Computed values

[HSE06] Cu1 Se2 Tl1 [I-42d, No. 122], -1.5% biaxial strain in the (110) plane: calculated smallest direct gap = 0.167 eV
[rigid-ion Morse (force field)] ordered Mg0.25Zn0.75O [P3m1, No. 156], -3.6% biaxial strain in the (11-20) plane, other dimensions held: strain energy Es = 30.38 meV per atom, average in-plane stress (tensile positive) = -12.37 GPa
[r²SCAN] Bi2 La1 Li1 [P4/nmm, No. 129], +1.5% uniaxial strain along [110]: atomic volume = 29 Å³/atom
[LDA] Ta1 Te2, 2D sheet (remark: without LO-TO splitting): ω_max(Γ) = 214 1/cm
[PBE+D3(BJ)] HfZrTa2S8 [P2/m], -2% uniaxial strain along [010]: atomic volume = 20 Å³/atom
[PBE] Co1 O1 [P42/mmc, No. 131]: net magnetization = 0.2 μB/atom
[PBE] Al2 As1 Ga1 P2 [Cm, No. 8]: atomic volume = 22 Å³/atom
[GLLB-SC] Cl1 P1 Zr1 [P3m1, No. 156] (remark: doubtful): electron effective mass m* = 1.26 m_0